Computed values

crystal & space group & system & functional & remark & result & experiment \\
\hline
NbSn3S8 & P3m1, #156 & iodine incorporated on the sulfur sublattice (site 3 of 8), site fraction 1/24 & PET-MAD-S 1.6 (machine-learned potential) & doubtful: it includes the strain energy of another functional's geometry & substitution energy 0.44 eV & - \\
plattnerite (lead dioxide) & - & tin incorporated on the lead sublattice, site fraction 1/8 & MS-PBEl & - & substitution energy -2.54 eV & - \\
Cu2HgSnS2Se2 & C2, #5 & chlorine incorporated on the sulfur sublattice, site fraction 1/8 & r2SCAN+D3(BJ) & - & substitution energy 0.33 eV & - \\
HfZrSbAs & P-3m1 & (11-20) surface, 9.7 Å film & rev-vdW-DF2 & - & work function 4.18 eV & - \\
Ni7Sn & P-6m2, #187 & - & DFT-r2SCAN & - & density of states within about 0.4 eV of the Fermi level 1.123 states/eV per atom; spin polarisation near the Fermi level -63.37 %; largest spin moment on one atom 0.802 μB & - \\
LuTaO4 & C2/m & (110) surface, 11.3 Å film & DFT-PBEsol & - & surface energy 0.73 J/m2 & - \\
Pt6Cu8SnPb & P-1, #2 & - & r2SCAN+rVV10 & - & density of states within about 0.4 eV of the Fermi level 0.326 states/eV per atom & - \\
La2Sb & P4/nmm, #129 & (101) face, 12.3 Å thin film & DFT-r2SCAN & doubtful & density of states within about 0.2 eV of the Fermi level 1.153 states/eV per atom & - \\
Zr6NiCl15 & Im-3m, #229 & - & DFT-r2SCAN & - & lattice constant a 10.25 Å & - \\
Cu2Sb-type manganese aluminum germanide & - & gallium incorporated on the aluminum sublattice, site fraction 1/8 & rSCAN & doubtful: it includes the strain energy of another functional's geometry & substitution energy 0.33 eV & - \\
Sc8C3NS3 & R-3m, #166 & hafnium incorporated on the scandium sublattice (6-fold site), site fraction 1/16 & DFT-r2SCAN & - & substitution energy 0.04 eV & - \\
RhCo6Ni & P4/mmm, #123 & - & DFT-PBEsol & - & volume 10.8 Å³/atom & - \\
V4AgAuS8 & Cm & - & DFT-PBEsol & doubtful: two programs disagree under PBEsol & extinction coefficient at 589 nm 1.680 & - \\
LiMgFeO3 & C2 & neutral Mg vacancy, 36-atom cell & PBEsol+DMFT & - & largest lasting moment of a d shell in the paramagnet 4.702 μB; largest instantaneous moment of a d shell 4.728 μB & - \\
Ba4Na4Se3SF4 & I4mm, #107 & - & DFT-PBEsol & - & volume 23.2 Å³/atom & - \\
RuCo3Cu2 & Amm2 & neutral Co vacancy (next to 4 Co, 4 Cu and 4 Ru), 36-atom cell & DFT-r2SCAN & - & density of states within about 0.4 eV of the Fermi level 0.821 states/eV per atom; spin polarisation near the Fermi level -41.51 %; net spin moment of the cell 35.83 μB; largest spin moment on one atom 2.010 μB & - \\
Au5Cu & Cmmm, #65 & (010) face, 12.2 Å thin film & DFT-PBEsol & doubtful & density of states within about 0.2 eV of the Fermi level 0.270 states/eV per atom & - \\
chalcopyrite copper gallium telluride & I-42d, #122 & tin incorporated on the tellurium sublattice, site fraction 1/16 & DFT-HSE06 & - & calculated widest gap near the Fermi level 0.532 eV; calculated gap between filled and empty levels 0.000 eV & undoped CuGaTe2 (chalcopyrite, I-42d): band gap 1.23 eV \\
RuB (ruthenium monoboride) & P63/mmc, #194 & - & SG4 & - & density of states within about 0.2 eV of the Fermi level 0.258 states/eV per atom; mean Fermi velocity 6.633 10⁵ m/s & - \\
Ba3MoO6 & P21/c & Cs substituting for Ba (6-fold site), 1 in 12 & DFT-HSE06 & - & calculated widest gap near the Fermi level 2.006 eV; calculated gap between filled and empty levels 1.036 eV; net spin moment of the cell 1 μB; largest spin moment on one atom 0.416 μB & - \\
fluorite-type PtSn2 & - & (311) face, 7.8 Å thin film & r2SCAN+rVV10 & - & work function 4.64 eV & - \\
Rh3Ni2Pt2 & Cmcm, #63 & - & DFT-PBEsol & - & density of states within about 0.4 eV of the Fermi level 1.550 states/eV per atom; spin polarisation near the Fermi level -8.37 %; largest spin moment on one atom 0.639 μB; energy of mixing from Rh3Ni4 and Rh3Pt4 in the I4/mmm structure -33.29 meV/atom & - \\
Ba2Sn3S8 & C2/m, #12 & bromine incorporated on the sulfur sublattice (site 2 of 3), site fraction 1/16 & DFT-r2SCAN & - & lattice constant a 15.07 Å; lattice constant b 7.882 Å; lattice constant c 6.572 Å; mean distance from the doped site to its 2 nearest neighbours 2.950 Å; change in volume per atom 1.928 % & - \\
ilmenite-type ZnSnO3 & R-3 & Te substituting for Sn, 1 in 8 & r2SCAN+rVV10 & - & substitution energy 3.53 eV & - \\